First-principles data

At the PBEsol on HSE06 geometries level, a S-for-O substitution in quartz-type germania (charge +1, spin 1/2, about C1 symmetry, nucleus: O with 2 Ge at 1.72 to 1.77 Å, 3.09 Å from the atom with the most spin) (remark: a lower, rearranged state exists) shows a ¹⁷O hyperfine coupling (Axx + Ayy + Azz)/3 of 0.68 MHz, a uniaxial hyperfine constant b of the oxygen-17 nucleus (A∥ = a + 2b) of -3.28 MHz, a ¹⁷O quadrupolar coupling constant CQ of -7.69 MHz and a Voronoi spin population of the atom of 0.018 electrons. According to DD-PBE0 on HSE06 geometries, a defect pair of a N-for-O substitution and a Hf-for-Zr substitution in baddeleyite (zirconium dioxide) (charge 0, spin 1/2, on the O site with 3 Zr at a mean 2.09 Å, about C1 symmetry, nucleus: O with 3 Zr at 2.17 to 2.27 Å and 1 Hf at 2.24 Å, 2.96 Å from the atom with the most spin) (remark: this charge is never the stable one) has a ¹⁷O hyperfine coupling (Axx + Ayy + Azz)/3 of -4.89 MHz, a uniaxial hyperfine constant b of the oxygen-17 nucleus (A∥ = a + 2b) of -2.42 MHz, a ¹⁷O quadrupolar coupling constant CQ of -0.84 MHz and a Voronoi spin population of the atom of 0.014 electrons.